First-principles data

bare CoSi2(111), ending in a Si-Co-Si trilayer, surface Si atom (bonded to 3 Co and 2 Si, and to O of the adsorbate; level with the adsorbate-free surface's top heavy atom) beside intact adsorbed N2O, coverage 0.91 per nm²
functional: r2SCAN+rVV10
remark: at best metastable, as a reacted form is lower
Si-Co bond length (min): 2.22 angstrom
largest bonded Si–Co distance: 2.34 angstrom
bonded Si–Si distance: 2.58 angstrom
Si–O bond length to the adsorbate: 1.75 angstrom

amorphous indium gallium zinc oxide with an atomic ratio of In:Ga:Zn = 10:1:1, In atom (neighbours O at 2.04, 2.07, 2.11 and 2.14 Å; nearest metal Ga at 3.26 Å; 2.46 Å from the defect) at an O vacancy (charge +1; the missing O was bonded to 3 In and 1 Ga; nearest metals Ga at 1.9 Å, In at 2.3 Å, In at 2.5 Å, In at 2.8 Å and In at 3.5 Å)
functional: r²SCAN
remark: not checked against measurements; a learned potential made the glass; this method's Ga and In couplings were 30 to 70% too small in two measured radicals; the isotropic part lacks core polarization; this form is never the stable one in HSE06
isotropic hyperfine parameter a for In-115: 138 MHz
smallest-magnitude eigenvalue of the In-115 hyperfine matrix: 127 MHz
¹¹⁵In hyperfine coupling tensor principal component (intermediate in magnitude): 129 MHz
largest-magnitude eigenvalue of the In-115 hyperfine matrix: 157 MHz

pristine (010) facet of Pnma NiSi (smallest lattice constant b), surface Si atom (bonded to 4 Ni and Si, and to F of the adsorbate; 0.1 Å above the adsorbate-free surface's top heavy atom) beside reacted CH2F2 (split into CH2F (on Si) and F (on Si)), θ = 0.89 nm⁻²
functional: PBEsol ΔSCF on r2SCAN+rVV10 geometries
remark: its lab check passed, but had no case like this; the thin slab distorts; the surface is metastable, as it has a lower form; other products may be lower
Si 2p3/2 core-level binding energy (CLBE, Fermi-level reference, aligned to one measured peak): 100.19 eV
silicon 2p3/2 core-electron binding energy shift (ΔCEBE) from the same level in the substrate: 0.42 eV

Sc-doped wurtzite AlN with Sc on 16.7% of cation sites, film orientation (0001), -2% biaxial strain, single quasi-random Al40Sc8N48 supercell, mono-domain
functional: LDA
remark: not checked against measurements
piezoelectric strain coefficient d33,f of a clamped thin film, normal to the film plane: 4.84 pm/V

gas-phase dissociative ionization e⁻ + TiF4(NMe3) → TiF3(NMe3) + F⁺ + 2 e⁻
functional: B2GP-PLYP-D3(BJ)//ωB97X-D3(BJ)
remark: not checked against measurements
thermochemical reaction threshold ΔE(0 K): 22.74 eV

amorphous TiO2 with 4.1 OH per nm², tricarbonyl(trimethylenemethane)ruthenium adsorbed on a full inhibitor layer of ethanol (bound by EtOH + OH* → C2H5O* + H2O; 4.1 per nm²), 1.46 nm² cell
functional: transition-state theory on rev-vdW-DF2//r2SCAN+rVV10
remark: not checked against measurements; one patch of a glass that a learned potential made; with estimated vibrations
Arrhenius activation energy of molecular desorption at 250 °C: 0.49 eV
log10 of the molecular desorption rate constant in s⁻¹ at 150 °C: 11.7
log10 of the molecular desorption rate constant in s⁻¹ at 250 °C: 12.9

gaseous Nb(SH)2, name: bis(sulfanyl)niobium
functional: B2GP-PLYP-D3(BJ)//ωB97X-D3(BJ)
remark: not checked against measurements
ionisation energy (vertical): 7.66 eV
IE_ad: 7.20 eV

Ag(111) with its terrace covered by 0.9 Br per nm², etch step *AgBr + *Br → AgBr2(g) (the Ag is an adatom, and takes Br from the terrace), 1.15 nm² slab cell
functional: r2SCAN+rVV10
remark: the open-shell product is less sure
ZPVE correction to the reaction energy to the isolated products: -0.01 eV

α-quartz SiO2, v(O)–v(Si), charge state -2
functional: r²SCAN
q_Bader(O) for one atom 3.2 Å from the defect center: -1.62 e
O Bader charge averaged over 2 atoms located 3.3 Å from the center of the defect: -1.62 e
q_Bader(O) for one atom 3.5 Å from the defect center: -1.55 e
q_Bader(Si) for one atom 3.8 Å from the defect center: 3.18 e
q_Bader(O) for one atom 3.9 Å from the defect center: -1.59 e
q_Bader(Si) for one atom 4.0 Å from the defect center: 3.24 e

pre-reaction complex in the gas-phase reaction of WCl5 with Si(OH)(NH2)3 to give W(OSi(NH2)3)Cl4 and HCl, doublet; second reactant: a molecular model of a silanol on nitride; surface modeled: silicon nitride
functional: ωB97X-D3(BJ)
H–Cl distance (bond formed in the reaction): 2.48 angstrom
Mayer bond order of the H–Cl bond formed in the reaction: 0.04

rock-salt Al0.75Sc0.25N doped with 4.17 at.% Gd (cation basis), cell and ions relaxed to zero stress, single Al34Sc12Gd2N48 SQS cell
functional: HSE06 on r2SCAN+rVV10 geometries
remark: the same calculation in r2SCAN+rVV10 missed its lab check
energy difference from the wurtzite phase, E − E_wurtzite: 223.0 meV per formula unit

O_3≡Si• defect near the interface of SiO2 on the polar faces of 4H-SiC, 4.6 Å into the amorphous SiO2 from interface 1, the Si face, (0001), of 4H-SiC against SiO2, total charge 0, reaction: Si• + NH3 → Si-NH2 + H
functional: r²SCAN
remark: one path at one site in one model; the bonds that change differ from those named; not checked against measurements
energy of the transition state with respect to the neutral dangling bond plus free NH3: 0.30 eV
EFS − E(DB⁰) − E(NH3, gas): -0.12 eV

WS2 (5 layers, AbA BcB CaC AbA BcB stacking order), stacking written from the bottom layer up, anion sites capitalized
functional: LDA
remark: not checked against measurements
V_2 − V_1 (mean electrostatic potential at each layer's atoms, layers numbered from the bottom): -66.7 mV
V_3 − V_2 (mean electrostatic potential at each layer's atoms, layers numbered from the bottom): -78.6 mV
V_4 − V_3 (mean electrostatic potential at each layer's atoms, layers numbered from the bottom): -78.5 mV
V_5 − V_4 (mean electrostatic potential at each layer's atoms, layers numbered from the bottom): -90.9 mV

the reaction CH2* → CH* + H* on Mo(111)
functional: rev-vdW-DF2
remark: this method missed its lab check
transition-state energy relative to the adsorbed reactant: 0.27 eV

Si32P4O74 model of phosphosilicate glass with one phosphorus atom per eight silicon atoms, reaction P-O + H2 → P-H + H-O of one molecule with one P-O bond, attack on P in one PO4 unit, breaking a representative 1.55 Å bond to the O that bridges 1 P and 1 Si at 145°
functional: transition-state theory on r2SCAN+rVV10
remark: not checked against measurements; the glass is a bond-switching model; may be several orders of magnitude too high; the highest of 2 saddles; the H passes by way of another atom; a higher saddle may lie on the way; no tunnelling or back reaction
log₁₀ of the elementary-step rate constant in s⁻¹ once the molecule has reached the bond, at 25 °C: -21.8
log10 per-bond rate (s⁻¹, equilibrated with 1 bar of gas, 25 °C): -32.0

reaction [Sb(OH)3] + C4H6O6 ⇌ [Sb(C4H4O6)(OH)(H2O)2] in aqueous solution, ligand, in any protonation state: L-tartrate
functional: ωB97M-V/SMD//B3LYP-D4 with 12 explicit outer waters
remark: not checked against measurements, and ωB97M-V/SMD's mean absolute error on binding constants is 1.8 log units
log Keq at 25 °C: 6.2
standard Gibbs free energy of reaction at 25 °C: -35.5 kJ/mol

bare (0001) surface of β-Si3N4, etch step CHF3(g) → CHF (on 1 N) + 2 F (each on 1 Si), with the surface's Si-N parted (CHF3 breaking its C-F bond), A_cell = 1.50 nm²
functional: HSE06-D3(BJ)//r2SCAN+rVV10
remark: not checked against measurements; the surface is metastable, as it has a lower form
reaction energy ΔEr (product relative to isolated reactants): -5.42 eV

Al-substituted Si3Ge (P-4m2, 1.04% of Si atoms replaced, dopant density 3.8×10²⁰ cm⁻³), ordered alloy, periodic array of neutral dopants, site beside 2 Si and 2 Ge, at the undoped r2SCAN lattice, site symmetry mm2, no spin-orbit coupling
functional: TASK on r2SCAN geometries
remark: the same calculation in HSE06 missed its lab check; another form is close in energy, and other methods may prefer it
computed dopant-induced band-gap change ΔEg between host-derived band edges: -0.046 eV

gaseous InMe(acac), name: (acetylacetonato)(methyl)indium
functional: ωB97X-D3(BJ)
In(center)–C(ligand) distance: 2.178 angstrom
In(center)–O(ligand) distance: 2.173 angstrom
∠C–In–O: 105 degrees
O–In–O valence angle: 85 degrees

gaseous tBu-dad, name: 1,4-di-tert-butyl-1,4-diazabutadiene
functional: ωB97M-V//ωB97X-D3(BJ)
remark: the ion is at best metastable
cation relaxation energy (E_relaxed − E_neutral geometry): -0.73 eV

gas-phase dissociative electron attachment e⁻ + WCl5(OiPr) → WCl5⁻ + OiPr
functional: B2GP-PLYP-D3(BJ)//ωB97X-D3(BJ)
remark: not checked against measurements
thermochemical reaction threshold ΔE(0 K): 0.02 eV

gas-phase reaction ScCl2(NMe2) → ScCl2 + NMe2
functional: a collision-limit estimate on r2SCAN-D4//PBE0-D3(BJ)
remark: not checked against measurements
upper bound on log10(k∞/s⁻¹) at 200 °C: -20.5
upper bound on log10(k∞/s⁻¹) at 300 °C: -13.5
upper bound on log10(k∞/s⁻¹) at 400 °C: -8.7

NbSi2 [P6222], free-standing (0001) nanofilm (thickness 0.66 nm), 3-atomic-layer film with current flowing along [11-20] at 300 K
functional: RPBE on rescaled r2SCAN geometries
remark: not checked against measurements
ballistic electrical conductance per unit transverse length: 4.85 G₀/nm
specific ballistic conductance Gb/A: 0.566 ×10¹⁵ S/m²
ballistic conductance per unit area relative to bulk: 1.60
CRTA conductivity divided by the bulk value at identical τ: 1.32

amorphous Al2O3 with 7.2 OH/nm², reaction [CHO2]* + Mo(CO)6 → [CHO2]Mo(CO)5* + CO at a full inhibitor layer of HCOOH (bound by HCOOH + OH* → CHO2* + H2O; 4.5 per nm²), at a gas pressure of 10 Pa, in a 1.11 nm² simulation cell
functional: transition-state theory on ωB97M-V//r2SCAN+rVV10
remark: not checked against measurements; one patch of a glass that a learned potential made; the slab has a lower form; with estimated vibrations
kB T² d ln k/dT for the reaction from the adsorbed state at 250 °C: 1.35 eV
decadic logarithm of the rate coefficient in s⁻¹ for reaction out of the adsorbed state at 250 °C: -0.3
log10 of the reverse rate constant in s⁻¹ at 250 °C: 6.0
decadic logarithm of the reaction probability per incident molecule at 250 °C: -11.6

Cu [Fm-3m], jump of one solute Co atom into a neighboring Cu vacancy, 2.53 Å jump with fractional vector 0, 0.5, 0.5
functional: r²SCAN
remark: not checked against measurements; the saddle point is unconfirmed
activation barrier for the jump: 0.75 eV

single gas-phase pair of neutral In and La atoms, pair potential normalized to the Coulomb repulsion of the bare nuclei, lowest electronic state obtained
functional: scalar-relativistic r2SCAN
remark: not checked against measurements; r2SCAN's free La atom has a configuration that isn't the lowest in CCSD(T)
screening function Φ(R = 1.1 Å): 0.00525
screening function Φ(R = 1.2 Å): 0.00382
screening function Φ(R = 1.3 Å): 0.00284
screening function Φ(R = 1.4 Å): 0.00213
screening function Φ(R = 1.5 Å): 0.00159
screening function Φ(R = 1.6 Å): 0.00118

wurtzite AlN with Sr on 4.17% of the cation sites and Hf on 4.17% of the cation sites, stress-free, one quasi-random Al44Sr2Hf2N48 cell
functional: r2SCAN+rVV10
remark: not checked against measurements
cell parameter a: 3.161 angstrom
c-axis length: 5.023 angstrom

C11b-phase WSi2 bicrystal boundary of symmetric tilt type, with grain boundary plane (1 1 10) and rotation axis [1-10]
functional: GGA-PBEsol
remark: not checked against measurements
interfacial work of separation: 3.48 J/m²

antipolar orthorhombic (Pbca) HfO2 with Yb on 12.5% of the cation sites and compensating vacancies on 3.12% of the O sites, stress-free, one quasi-random Hf28Yb4O62 cell
functional: r2SCAN+rVV10
remark: not checked against measurements
minimum pseudocubic lattice parameter: 5.031 angstrom
intermediate pseudo-cubic cell parameter: 5.099 angstrom
longest pseudocubic lattice parameter: 5.235 angstrom

Ti(OMe)4 adsorbed on fluorinated monoclinic HfO2(-111), with 18.3 F per nm², not dissociated, surface concentration 0.76E14 cm-2
functional: HSE06-D3//r2SCAN+rVV10
remark: not checked against measurements; counts from the monomer, though the vapour can be largely dimers; the surface is metastable, as it has a lower form; a bond of the surface opens
E_slab+ads − E_slab − E_ads,free: -2.41 eV

SiBr2I* → SiBrI* + Br* on Si-terminated HfSi(210) (b < c < a)
functional: r2SCAN+rVV10//rev-vdW-DF2
remark: the same calculation in rev-vdW-DF2 missed its lab check
transition-state energy relative to the adsorbed reactant: 0.10 eV

amorphous indium gallium zinc oxide with an atomic ratio of In:Ga:Zn = 3:1:2, O atom (bonded to 1 Ga and 2 Zn; 3.90 Å from the defect) at interstitial H (charge -1; as a hydroxyl; nearest metals Zn at 2.2 Å, In at 2.4 Å, In at 2.6 Å, In at 2.7 Å and Ga at 3.0 Å)
functional: HSE06 on r2SCAN geometries
remark: such values missed their lab check; a learned potential made the glass; metals trap two of the electrons, and in HSE06 such forms are almost never as stable as charge +1
¹⁷O quadrupolar coupling constant C_Q: 4.08 MHz